compound, case, method, remark, result
the gas-phase ion-pair formation e⁻ + AlCl(NMe2) → Al(NMe2)⁺ + Cl⁻ + e⁻, -, PBE0-D3(BJ)//ωB97X-D3(BJ), not checked against measurements, thermochemical threshold at 0 K 7.61 eV
tetragonal (P42/nmc) HfO2, "clamped to the polar phase's (101) plane at +3% biaxial strain, in its own lowest orientation", r2SCAN+rVV10, "the tetragonal cell is distorted, and is tetragonal only on average", mean Z* of Hf 5.18 e; mean Z* of O -2.59 e